Computed values

chlorinated rutile TiO2(110), with 2.6 terminal Cl and 2.6 bridging Cl per nm², Br atom (bonded to Ti of the surface; accepting an H bond from O) of reacted HBr (split into Br (on Ti) and H (on O)), surface coverage 0.87 nm⁻² | HSE06 ΔSCF on r2SCAN+rVV10 geometries (remark: its lab check passed, but had no case like this; other products may be lower) | Br 3d5/2 core ionization energy (relative to the vacuum level of the surface with no adsorbate, calibrated using one experimental peak) 74.46 eV
bare C54-TiSi2(001), Br atom (bonded to Ti of the surface; one of 2 alike) of reacted Br2 (split into 2 × Br (on Ti)), coverage 0.64 per nm² | RPBE ΔSCF on r2SCAN+rVV10 geometries (remark: its lab check passed, but had no case like this; the thin slab distorts; the surface is metastable, as it has a lower form; other products may be lower) | Br 3d5/2 core-level binding energy (CLBE, Fermi-level reference, aligned to one measured peak) 68.51 eV
bare Mo(110), Br atom (in Br4Ti; bonded to Ti, and to Mo of the surface; one of 2 alike) of reacted TiBr4 (split into Br2Ti (on Mo) and 2 × Br (on Mo)), coverage 0.89 per nm² | RPBE ΔSCF on r2SCAN+rVV10 geometries (remark: its lab check passed, but had no case like this; other products may be lower) | Br 3d5/2 core-level binding energy (CLBE, Fermi-level reference, aligned to one measured peak) 69.39 eV
bare monoclinic-phase HfO$_2$ (-111) substrate, Br atom (bonded to 2 Hf of the surface) of reacted SiBr4 (split into Br3Si (on Hf and O) and Br (on Hf)), surface coverage 0.76 nm⁻² | PBEsol ΔSCF on r2SCAN+rVV10 geometries (remark: its lab check passed, but had no case like this; other products may be lower) | Br 3d5/2 core ionization energy (relative to the vacuum level of the surface with no adsorbate, calibrated using one experimental peak) 73.62 eV
bare monoclinic-phase ZrO$_2$ (-111) substrate, Br atom (bonded to 2 Zr of the surface) of reacted Br2 (split into Br (on Zr) and Br (on O and Zr)), surface coverage 0.75 nm⁻² | r2SCAN ΔSCF on r2SCAN+rVV10 geometries (remark: its lab check passed, but had no case like this; other products may be lower) | Br 3d5/2 core ionization energy (relative to the vacuum level of the surface with no adsorbate, calibrated using one experimental peak) 73.45 eV
Ir(111)-(2×2) with 0.25 ML of O in fcc sites, Br atom (bonded to Ti, and to Ir of the surface; one of 3 alike) of intact adsorbed TiBr4, surface coverage 0.98 nm⁻² | RPBE ΔSCF on r2SCAN+rVV10 geometries (remark: its lab check passed, but had no case like this; at best metastable, as a reacted form is lower; a bond of the surface opens) | Br 3d5/2 core-level binding energy (CLBE, Fermi-level reference, aligned to one measured peak) 68.61 eV